DFT results

1. e + ReOF5 → O + ReF5+ + 2e (dissociative ionization, gas phase): ωB97M-V//ωB97X-D3(BJ) (remark: not checked against measurements) thermochemical onset at 0 K 15.01 eV
2. an isolated pair of neutral Cl and Bi atoms, lowest electronic state found, head-on collision, by centre-of-mass energy: scalar-relativistic CCSD(T) (remark: not checked against measurements; lacks spin-orbit coupling, which matters here) turning-point distance for a collision energy of 1 eV 1.912 Å, turning-point distance for a collision energy of 3 eV 1.833 Å, turning-point distance for a collision energy of 10 eV 1.665 Å, turning-point distance for a collision energy of 30 eV 1.442 Å, turning-point distance for a collision energy of 100 eV 1.146 Å
3. otherwise clean GaAs(111)A-2×2, reaction CH3* + H* → CH4(g) (recombinative desorption) at two bonded surface atoms (Ga-CH3 and As-H), 1.66 nm² cell: rev-vdW-DF2//r2SCAN+rVV10 (remark: r2SCAN+rVV10 missed its lab check on barriers; a higher saddle may lie on the way) forward reaction barrier, Ea,fwd 1.36 eV, backward barrier from the adsorbed products 2.10 eV
4. zinc-blende SiGe (space group F-43m), interstitial H next to interstitial O, an ordered alloy, charge 0, spin 1/2, about Cs symmetry, nucleus: Ge with 4 Si at 2.40 Å, 3.85 Å from the atom with the most spin: r2SCAN on HSE06 geometries (remark: this charge is never the stable one; the isotropic part lacks core polarization) a_iso(⁷³Ge) -21.0 MHz, ⁷³Ge dipolar hyperfine constant T (A∥ = a_iso + 2T) -2.60 MHz
5. amorphous Si3N4 with 4.3 NH2 and 4.3 NH per nm², etch step (*N)3Si(NH2) + H2O(g) → (*N)2Si(NH2)(OH) + *NH (H2O breaking the Si-N back bond), at the Si that starts bonded to N at 1.72, N at 1.75, N at 1.77 and N at 1.77 Å, whose 1.77 Å bond breaks, 1.16 nm² cell: r2SCAN+rVV10 (remark: one patch of a glass that a learned potential made; one site of one small amorphous model; the surface is metastable, as it has a lower form) calculated band gap of the thin slab before the reaction step, including surface states 3.74 eV
6. C2H2 adsorbed on Ir(111) with a precoverage of 7.8 CH nm⁻², A = 1.03 nm²: rev-vdW-DF2 total net Bader charge summed over the adsorbate atoms -0.29 e, work function change upon adsorption, ΔΦ -0.29 eV, highest harmonic vibrational frequency of the adsorbate 3046 cm-1
7. vapor-phase elimination of atomic I from TaCl4I to give TaCl4: PBE0-D3(BJ)//ωB97X-D3(BJ) (remark: not checked against measurements; includes a large, rough spin-orbit shift) bond strength (BDE, 0 K) 2.21 eV
8. calcium- and silicon-codoped wurtzite GaN, with 16.7% and 16.7% of cation sites occupied, respectively, (0001) film, biaxial strain ε = +2%, one Ga32Ca8Si8N48 quasirandom cell, no domain walls: r²SCAN (remark: the same calculation in r2SCAN+rVV10 missed its lab check) d33,f (clamped film, out-of-plane) 3.80 pm/V
9. amorphous SiO2 containing one OH for every six silicon atoms (simulated as Si36O75H6), reaction Si-OH + H2O → Si-OH + H2O of one molecule with one Si-OH bond, at a representative 1.6 Å Si–O bond, with the attacked Si coordinated by 4 O, and the leaving O by 1 H and 1 Si at 126° to that bond: PBE0-D3(BJ) on r2SCAN+rVV10 geometries (remark: barely checked against measurements; the glass is a bond-switching model; probably about 0.2 eV too low, to judge by coupled cluster on molecules) ETS (vs. free gas + empty glass) 0.94 eV
10. LaF3(0001), reaction LaCl* + F* + SiCl4(g) → LaCl2* + SiFCl3(g) at a top La atom (originally bonded to 9 F), 1.33 nm² cell: ωB97M-V//r2SCAN+rVV10 (remark: not checked against measurements) ΔE of ligand uptake -0.69 eV
11. clean tungsten (110) surface, bis(ethylbenzene)molybdenum adsorbed on a full inhibitor layer of bis(dimethylamino)dimethylsilane (bound by SiMe2(NMe2)2 → SiC4H12N* + C2H6N*; 1.3 per nm²), supercell area of 1.48 nm²: r2SCAN+rVV10 shortest distance from the molecule's C to an inhibitor's H 2.54 Å, Δz of the precursor's Mo from the undisturbed layer's top heavy atom, positive above it 3.0 Å, Bader charge of the adsorbate 0.05 e
12. 4H-SiC (P63mc) with Al on 2.08% of the C sites (1.0×10²¹ cm⁻³), periodic array of neutral dopants, site beside 4 Si (hexagonal), at the undoped r2SCAN lattice, site symmetry 3m, no spin-orbit coupling: TASK on r2SCAN geometries (remark: not checked against measurements; another form is close in energy, and other methods may prefer it) mag. moment/dopant 1 Bohr magnetons, μ(Al) 0.15 Bohr magnetons, contribution of Al's neighbours to the magnetic moment 0.20 Bohr magnetons
13. loss of one H atom from adsorbed SiHF3 to the surface, forming SiF3* and H*, on Si-terminated TaSi2(10-12): r2SCAN+rVV10//rev-vdW-DF2 (remark: the same calculation in rev-vdW-DF2 missed its lab check; no saddle, as the path falls straight to the products; the top lies below the separated reactants or products) maximum energy along the proposed reaction path, relative to the adsorbed reactant -0.10 eV, barrier along the proposed path, relative to the gas-phase reactant -0.37 eV
14. O at an interstitial site in amorphous In-Ga-Zn oxide (In:Ga:Zn = 4:2:3 at. ratio), at a site where it rests at charge 0 as a peroxide ion, with O bonded to In at 2.12 Å, In at 2.20 Å, In at 2.55 Å, and O bonded to Zn at 1.94 Å, In at 2.18 Å, Ga at 2.23 Å: DD-PBE0 (remark: a learned potential made the glass; not checked against measurements, and a related check on crystals missed; a single hole may be bound too weakly; one site in one model; includes a lasting rearrangement of the glass) correlation energy U including structural relaxation -0.90 eV
15. gas-phase ion-pair formation e⁻ + MoOCl(OEt) → MoO(OEt)⁺ + Cl⁻ + e⁻: PBE0-D3(BJ)//ωB97X-D3(BJ) (remark: not checked against measurements) thermochemical onset at 0 K 8.39 eV
16. clean c-TaN(100) with a distorted structure, surface Ta atom (bonded to 5 N, and to F of the adsorbate; 0.5 Å below the adsorbate-free surface's top heavy atom; one of 3 alike) beside reacted hexafluorobutadiene (split into C4F2 (on N and Ta) and 4 × F (on Ta)), surface coverage 0.65 nm⁻²: PBEsol ΔSCF on r2SCAN+rVV10 geometries (remark: its lab check passed, but had no case like this; the thin slab distorts; the surface is metastable, as it has a lower form; the slab is probably too thin, so it may be 0.4 eV off; other products may be lower) Ta 4f7/2 BE shift from the substrate signal 0.13 eV
17. gallium(III) nitride (GaN) (space group P63mc, hexagonal), WZ, isotropic in-plane tensile strain in (0001), out-of-plane σzz = 0: r²SCAN relative volume change at 12% biaxial strain 18.1 %, relative volume change at 14% biaxial strain 20.0 %, relative volume change at 15% biaxial strain 19.6 %, relative volume change at 15.2% biaxial strain 18.7 %, relative volume change at 16% biaxial strain 6.7 %
18. the gas-phase ligand exchange SiHCl3 + AlH3 → SiH2Cl2 + AlH2Cl: transition-state theory with Eckart tunneling on CCSD(T)//ωB97X-D3(BJ) (remark: not checked against measurements; overstated, as the saddle lies below the reactants) log10 k at 100 °C (high-pressure limit, k in cm³ molecule⁻¹ s⁻¹) -15.1, log10 k at 200 °C (high-pressure limit, k in cm³ molecule⁻¹ s⁻¹) -14.7, log10 k at 300 °C (high-pressure limit, k in cm³ molecule⁻¹ s⁻¹) -14.5, log10 k at 400 °C (high-pressure limit, k in cm³ molecule⁻¹ s⁻¹) -14.3
19. In-Ga-Zn oxide (amorphous, 1:1:2 metal atomic ratio), O atom (bonded to 2 In and 2 Zn; 3.44 Å from the defect) at interstitial H (charge -1; as H on metal; nearest metals Zn at 1.6 Å, Zn at 1.9 Å, Zn at 2.6 Å, Ga at 2.8 Å and Zn at 3.2 Å): HSE06 on r2SCAN geometries (remark: such values missed their lab check; a learned potential made the glass; usually not the lowest form at this charge; the sign means little, as η is near 1) electric quadrupole coupling constant C_Q of the O-17 nucleus -1.28 MHz
20. elementary step CH3C(CH)NC* → CH3CCH* + CN* on NiSi(111) with mixed Ni/Si termination: harmonic transition-state theory on rev-vdW-DF2 (remark: this method missed its lab check on barriers) lg(k_rev/s⁻¹) at 300 °C, site-normalised, unit coverages 1.6
21. Al,Nb-codoped polar orthorhombic ZrO2 (Pca2₁) with 12.5% Al and 12.5% Nb on the cation sites, stress-free, one Zr24Al4Nb4O64 SQS, monodomain, 1 = long axis, 3 = polarization direction with fluorite as the nonpolar reference: PBEsol (remark: not checked against measurements) e33 -1.72 C/m2, e31 -2.82 C/m2, e32 -2.08 C/m2, e15 -0.49 C/m2, e24 0.76 C/m2
22. amorphous In2O3, O atom (of a hydroxyl; neighbours In at 2.23 Å (which has 6 O), In at 2.32 Å (6 O), In at 2.33 Å (6 O); H at 0.970 Å; 0.97 Å from the defect) at interstitial H (charge +1; as a hydroxyl; nearest metals In at 2.5 Å, In at 2.6 Å, In at 2.7 Å, In at 2.8 Å and In at 3.0 Å), broadening = 1 eV, energy calibrated to expt. ZnO peak: LAK with a full core hole on r2SCAN geometries (remark: such values missed their lab check; a learned potential made the glass) O K-edge onset energy (σ = 0.25 Mb) 533.37 eV, O K-edge absorption centroid position in the 528–548 eV window 538.92 eV, energy position of peak 1 of 3 in the O K-edge X-ray absorption near-edge structure 535.4 eV, energy of the 2nd of 3 maxima in the oxygen K-edge X-ray absorption spectrum 540.5 eV, O K-edge XANES peak position (peak 3 of 3) 545.1 eV
23. gaseous GeH3Cl, name: chlorogermane: ωB97M-V//ωB97X-D3(BJ) (remark: not checked against measurements) adiabatic ionization energy (AIE) 10.97 eV, AEA 0.16 eV, vertical electron detachment energy of the anion 2.17 eV
24. parallel bilayer of H-WTe2 on H-MoTe2 with its upper layer shifted 5/12 of the cell's long diagonal from AbA AbA stacking, sites lettered from the bottom, anions in capitals, strained to a common lattice, AbA BcB is at 1/3: r2SCAN+rVV10 (remark: not checked against measurements) total energy referenced to the AbA BcB-stacked structure 9.97 meV per unit cell, interlayer distance between facing atomic planes 3.659 Å, electrostatic potential offset between vacuum plateaus (top minus bottom) 1.2 mV